First-principles data

Within SCAN, a Rb2MgCl2Br2(100) slab (I4/mmm, tetragonal) (12.5 Å thick) is found to have an ionization potential of 5.99 eV. Within HISS, NpSbTe (P4/nmm, tetragonal) is found to have a largest spin moment on one atom of 3.813 μB. Within PBEsol, substitutional tungsten on the copper site (WCu) in chalcostibite copper antimony disulfide (1 out of 8) is found to have a substitution energy of 2.05 eV. Co2Si3 (P-3m1, trigonal) was studied in HSE06, where its calculated band gap equals 0.00 eV. a PtAu(100) slab (Cmmm, orthorhombic) (8.3 Å thick) was studied in WC (remark: doubtful: it includes the strain energy of another functional's geometry), where its surface energy equals 2.09 J/m2. a CoNi2InSb(11-20) slab (P-6m2, hexagonal) (6.2 Å thick) was studied in optB88-vdW, where its work function equals 4.44 eV. Within r2SCAN, a neutral C interstitial in Ti2PdIn (P4/mmm) (32-atom cell, from the pure elements) is found to have a formation energy of -1.10 eV. Within r2SCAN, a neutral palladium vacancy (VPd) (site 1 of 2) in Ti2WPd3Ge3 (Amm2, orthorhombic) (36-atom simulation cell) is found to have a density of states within about 0.4 eV of the Fermi level of 0.688 states/eV per atom. Substitutional palladium on the silver site (PdAg) (site 3 of 3) in Ag2Cu (C2/m, monoclinic) (1 out of 24) was studied in HSE06, where its density of states within about 0.4 eV of the Fermi level equals 0.251 states/eV per atom. Within r2SCAN+rVV10, a neutral gold vacancy (VAu) in Co2AuS4 (I41/amd, tetragonal) (28-site supercell, all Δμ = 0 relative to the elemental phases) (remark: doubtful: it includes the strain energy of another functional's geometry) is found to have a formation energy of 1.07 eV. Within r2SCAN+rVV10, the (010) surface of Cu2ZnSiO4 (C2/m) (7.0 Å film) is found to have a calculated band gap of 1.21 eV. In3Ga3P2Sb3As (P1, triclinic) was studied in PBEsol, where its volume equals 27.3 Å³/atom. Within HSE06, a neutral native phosphorus interstitial (P_{i}) in In7GaP4As4 (Pmm2, orthorhombic) (32-site supercell, all Δμ = 0 relative to the elemental phases) (remark: doubtful: it includes the strain energy of another functional's geometry) is found to have a formation energy of 2.85 eV. AlInGa2P3Sb (Pm, monoclinic) was studied in PBEsol, where its volume equals 23.4 Å³/atom. Within r2SCAN, HfTi2Ir2PdZnIn2 (Amm2, orthorhombic) is found to have a density of states within about 0.4 eV of the Fermi level of 0.482 states/eV per atom and an energy of mixing from Ti3Ir2PdZnIn2 and Hf3Ir2PdZnIn2 in the Amm2 structure of 9.467 meV/atom. A neutral native selenium interstitial (Se_{i}) in Cd7S5Se2 (I-4m2, tetragonal) (28-site supercell, all Δμ = 0 relative to the elemental phases) was studied in LDA (remark: doubtful: it includes the strain energy of another functional's geometry), where its formation energy equals 1.36 eV. Within PBEsol, substitutional chromium on the vanadium site (Cr_{V}) in CsCl-type VRu (doped with 12.5% chromium) is found to have a density of states within about 0.4 eV of the Fermi level of 1.453 states/eV per atom, a spin polarisation near the Fermi level of 18.42 %, a net spin moment of the cell of 4.339 μB and a largest spin moment on one atom of 2.372 μB. Ni substituting for Cu (next to 6 Co and 6 Cu) in Co3Cu4 (R-3m) (25% Ni) was studied in PBEsol, where its density of states within about 0.4 eV of the Fermi level equals 0.950 states/eV per atom, its spin polarisation near the Fermi level equals -61.19 %, its net spin moment of the cell equals 5.375 μB and its largest spin moment on one atom equals 1.638 μB. The (110) surface of Pt4NiCu5 (C2/m) (10.9 Å film) was studied in r2SCAN (remark: doubtful: it includes the strain energy of another functional's geometry), where its surface energy equals 2.10 J/m2. HfTa2SnSe8 (P2/m, monoclinic) was studied in rVV10, where its density of states within about 0.4 eV of the Fermi level equals 0.231 states/eV per atom. Within PBEsol, LaPd4Zn (Cmmm, orthorhombic) is found to have a density of states within about 0.4 eV of the Fermi level of 0.396 states/eV per atom. Within MS1, ZrV5Ir2 (P-4m2, tetragonal) (remark: doubtful: it includes the strain energy of another functional's geometry) is found to have a formation energy of -0.46 eV/atom. Within rev-vdW-DF2, a sheet of WMoSe2Te2 (C2/m, monoclinic) (2 layers thick) is found to have an electron affinity of 3.68 eV. a monoclinic La2MnNiO6(010) slab (5.4 Å thick) was studied in HSE06, where its mean distance to the nearest neighbour equals 1.950 Å, its distance between the film's outermost nuclei equals 4.668 Å and its shortest distance between two atoms equals 1.794 Å.